Computed values

Q: What does RPBE//r2SCAN+rVV10 give for initially clean amorphous HfO2 after adsorption of 5.0 HBr/nm² (A = 1.20 nm² per surface cell) (remark: a rebuilt layer, which a real surface needn't reach; one patch of a glass that a learned potential made)?
A: The shift of the vacuum level from the unmodified surface (against the potential deep in the slab) is 0.90 eV.